rhombohedral InAlO3 in R32, biaxially strained by -0.75% in the (11-20) plane
functional: HSE06@PBE
theoretical lowest direct bandgap: 4.254 eV

hexagonal TaMnFe4 in P63mc
functional: DFT-PBEsol
magnetic moment per atom: 1.29 μ_B/atom

MoWS4, 2D form
functional: HSE06@PBE
ionization energy: 5.98 eV

hexagonal TaWCo6 in P-6m2, +2.4% strain along [11-20], no Poisson relaxation
functional: EAM (force field)
strain energy per atom: 1.089 meV atom⁻¹
uniaxial stress (+ tensile, − compressive): 1.847 GPa

NiSi in Pmmn, +1.2% biaxial strain in the (001) plane
functional: PET-OMAD-S (machine-learned potential)
strain energy per atom: 3.015 meV atom⁻¹
average in-plane stress (tensile positive): 3.510 GPa

Sc6GaN7 in Immm, -0.5% biaxial strain in the (100) plane
functional: DFT-PBEsol
a-axis lattice constant: 3.150 Å
lattice parameter b: 4.444 Å
unit-cell edge length c: 21.78 Å
theoretical density: 4.766 g cm⁻³
nearest-neighbor distance averaged over all atoms: 2.203 Å
d_min(N–first shell): 2.171 Å

monoclinic V2TaNbO8 in C2/m
functional: DFT-PBEsol
remark: doubtful: it includes the strain energy of another functional's geometry
ΔEf: -2.69 eV atom⁻¹

anatase TiO2 in I41/amd, biaxially strained by +1% in the (001) plane
functional: PBEsol+D3(BJ)
εs: 57.8
observed: unstrained TiO2 (anatase, I41/amd): static permittivity = 31 (average over directions)

orthorhombic In2AlGaSb3As in Amm2
functional: DFT-PBEsol
ΔEf: -0.12 eV atom⁻¹

monoclinic Ta5NbN3 in Cm
functional: PET-MAD-S 1.6 (machine-learned potential)
ΔEf: -1.05 eV atom⁻¹

trigonal TaPtS2Se2 in P-3m1, +1% biaxial strain parallel to (0001), zero out-of-plane strain
functional: DFT-PBE
density of states within about 0.2 eV of the Fermi energy: 0.345 states/eV per atom

trigonal HfZrN2 in P-3m1, +0.75% axial strain in the [11-20] direction
functional: DFT-r2SCAN
⟨ε⊥⟩: -0.150 %

orthorhombic TiTaMo in Imma, +5.4% [100]/[001] shear strain
functional: r2SCAN+rVV10
density of states within about 0.2 eV of the Fermi energy: 0.798 states/eV per atom

monoclinic BaHf2O5 in C2/m, +0.75% axial strain in the [010] direction
functional: HSE06@PBE
theoretical lowest direct bandgap: 5.606 eV

MnZnHf2O6 in R3
functional: DFT-PBE
remark: doubtful
harmonic mean of the directional hole effective masses: 2.902 m₀

19H-SiC
functional: HSE06@PBE
theoretical energy band gap: 2.91 eV
observed: SiC (3C): band gap = 2.3 eV (indirect; same value listed for 0 K and room temperature)